DFT results

MACE-MPA-0+D3(BJ) (machine-learned potential) run on zirconium orthogermanate (ZrGeO₄) (I4₁/amd) finished: energy of formation = -2.73 eV per atom
PBEsol run on CrNbCN (R3m) finished: energy of formation = -0.56 eV per atom
N12 run on MgHg4STeSe3 (Pm) (remark: doubtful: it includes the strain energy of another functional's geometry) finished: energy of formation = -0.28 eV per atom
r2SCAN run on V₄AlC₂P (P-6m2) finished: energy of formation = -0.72 eV per atom
r2SCAN run on RbK₂P (Fm-3m) finished: energy of formation = -0.31 eV per atom
r2SCAN run on Zr₃TiAs₄ (P3m1) finished: energy of formation = -1.27 eV per atom
r2SCAN run on Au₆Sn₂Bi₃Sb (Amm2) finished: energy of formation = -0.02 eV per atom
rSCAN run on Y₂Ga₄ScAlN₈ (Amm2) (remark: doubtful: it includes the strain energy of another functional's geometry) finished: energy of formation = -1.08 eV per atom